{"formula": "2H-MoS2 (P63/mmc) with F on 6.25% of the S sites (2.3×10²¹ cm⁻³)", "case": "bulk layered crystal, periodic array of neutral dopants, at the undoped r2SCAN+rVV10 lattice, site symmetry m, no spin-orbit coupling", "xc": "TASK on r2SCAN+rVV10 geometries", "remark": "not checked against measurements; another form is close in energy, and other methods may prefer it", "calculated mean energy of the lowest majority-spin impurity band in the gap above the valence band edge [eV]": 0.28, "calculated bottom of the lowest majority-spin dopant-induced band in the gap, with respect to the VBM [eV]": 0.16, "calculated top of the lowest majority-spin impurity band in the gap above the valence band edge [eV]": 0.44, "occupancy f of the lowest majority-spin impurity band (IB) in the gap [%]": 100, "F weight of the lowest majority-spin impurity band in the band gap [%]": 6, "localisation on the atoms neighbouring F of the lowest majority-spin in-gap impurity band [%]": 76}
{"formula": "amorphous multicomponent oxide with In, Ga and Zn cations in a mole ratio of 1:3:6", "case": "Zn atom (bonded to 4 O; 1.99 Å from the defect) at an O vacancy (charge 0; the missing O was bonded to 1 Ga and 3 Zn; nearest metals Zn at 1.5 Å, Ga at 1.6 Å, Zn at 2.0 Å, Zn at 2.7 Å and Zn at 3.5 Å)", "xc": "DFT (r2SCAN)", "remark": "such values missed their lab check; a learned potential made the glass", "⁶⁷Zn NMR quadrupolar coupling parameter C_Q [MHz]": -10.8, "asymmetry parameter η of the electric field gradient tensor": 0.25}
{"formula": "the aqueous cleavage of the In-O bond of InF2(H2O)-OIn(OH)2(H2O) (a cluster model of In2O3) by water", "case": "3 further explicit waters, in pure water, hydrolysis", "xc": "PBE0-D3(BJ)/SMD//B3LYP-D4", "remark": "this method missed its lab check; the change with temperature is unreliable; the metal has fewer neighbors than in many solids, so may react far more easily than its film; the metal may hold too few waters; ωB97M-V's barriers on metals are below measured ones; forms with a further bridge, which can be much lower, were left out", "log10 of the per-bond transition state theory rate in s⁻¹ at 80 °C in pure H2O": 7.2, "log10 of the per-bond transition state theory rate in s⁻¹ at 160 °C in pure H2O": 8.1}
{"formula": "substitutional Pd atom in the top layer of Nb(110)", "xc": "r2SCAN+rVV10 on rescaled rev-vdW-DF2 geometries", "remark": "the same calculation in rev-vdW-DF2 missed its lab check on pure metals", "reaction energy ΔE for host + Pd(s) → Pd-substituted host + Nb(s) [eV]": -1.06, "segregation energy relative to the equivalent site 4.6 Å below the surface (negative if this site is favored) [eV]": -0.13}
{"formula": "Ni in place of one Si atom 5.1 Å below the Si-terminated C49-TiSi2(021) surface", "case": "axes a < c < b", "xc": "rev-vdW-DF2", "remark": "the real surface would probably be partly covered by its own adatoms", "Δz of Ni from the topmost clean-surface atoms (positive outward) [angstrom]": -5.21, "off-site displacement of Ni [angstrom]": 0.18, "minimum Ni–Si interatomic distance [angstrom]": 2.40, "minimum Ni–Ti interatomic distance [angstrom]": 2.62, "Ni Bader charge [e]": -0.55, "greatest distance moved by a host atom [angstrom]": 0.16}
{"formula": "ordered Mg0.5Zn0.5Se", "sg": "P-4m2", "case": "Ge(Se) defect, an ordered alloy", "xc": "r2SCAN+rVV10", "remark": "the spin is unsure; a lower state may be missing", "number of unpaired electrons (q = +4)": 0.0}
{"formula": "ordered Hf0.5Zr0.5O2", "sg": "Pc", "case": "Ga(Hf)–Ta(Hf) pair, polar orthorhombic phase, Hf and Zr in alternate (001) planes, charge +1, spin 1/2, about C1 symmetry, nucleus: Zr with 7 O at 2.01 to 2.35 Å, 2.35 Å from the atom with the most spin", "xc": "r2SCAN on HSE06 geometries", "remark": "a lower, rearranged state exists; the isotropic part is numerically unsure by about 3 MHz; the isotropic part lacks core polarization; in a test radical the isotropic part was over 25% off the all-electron value", "⁹¹Zr isotropic hyperfine coupling constant [MHz]": 4.26}
{"formula": "α-cristobalite SiO2(101) slab bearing 4.9 single silanols (≡Si-OH) per square nanometer of surface", "case": "band of the O-H stretch of hydrogen-bonded OH bonded to La and Si (one mode per cell) at the reacting site after the step La-O-H* + HfCl4 → La-O-HfCl3* + HCl (earlier: LaCp3 binds at O-H and loses Cp as CpH, then H2O replaces the grafted group's Cp with OH, releasing CpH (twice)), 1.6 nm² cell", "xc": "rev-vdW-DF2", "remark": "such values missed their lab check in r2SCAN+rVV10; the product may have lower forms", "harm. freq. [cm⁻¹]": 2980}